crystal, symmetry, system, functional, remark, result, measured
ordered Mg0.5Zn0.5O, "Cmmm, #65", -, r²SCAN, -, longest distance from Zn to its first shell of neighbours 2.010 Å, -
zinc tantalum niobium nitride Zn4TaNbN6, "Cm, #8", -, GAM, -, hole mass (harmonic mean over directions) 1.737 m_e, -
beryllium zinc sulfide BeZnS2, "Cm, #8", -, r²SCAN, -, lattice constant a 11.98 Å; lattice constant b 3.611 Å; lattice constant c 6.316 Å; density 3.413 g/cm³; mean distance to the nearest neighbour 2.165 Å; β of the conventional cell 99.55 °, -
intermetallic Na5Al2, "R-3m, #166", -, BEEF-vdW, -, volume 27.0 Å³ per atom, -
rubidium palladium fluoride Rb2PdF6, "P-3m1, #164", at p = 5 GPa, TASK, -, computed smallest direct gap 2.714 eV, -
cadmium lead tin selenide CdPbSnSe3, "P3m1, #156", -, HSE, -, computed smallest direct gap 0.639 eV, -
h-BN, -, P63/mmc symmetry prior to optimization, G0W0+BSE, -, binding energy of the lowest direct exciton 0.920 eV; energy of the lowest bright exciton 5.246 eV; refractive index at 589 nm with excitons 2.128, "exciton binding energy 149 meV (hBN, single crystal, optical absorption and cathodoluminescence), refractive index 1.952 (3-coordinated, at 589 nm, mean over crystal directions)"
cesium gold bismuth antimonide Cs4Au2BiSb, "Amm2, #38", -, HSE, -, electron effective mass 0.24 electron masses, -
Y2NBr3, "C2/m, #12", -, HSE, -, hole mass (harmonic mean over directions) 2.875 m_e, -
intermetallic Ti2AgNiAl2, "P-6m2, #187", -, LAK, -, density of states within about 0.2 eV of the Fermi level 0.922 states/eV per atom, -
CsBi2F7, Cmmm, -, HSE, -, computed band gap 4.90 eV, -
titanium tin platinum sulfide TiSnPtS6, "R3, #146", "biaxial ε∥ = -2.4%, (0001) plane", SevenNet-0+D3(BJ) (machine-learned potential), doubtful: it relaxed to a cell whose proportions differ from the given one's by over 8%, "energy relative to the unstrained cell 8.286 meV/atom; mean in-plane stress, positive in tension -2.943 GPa", -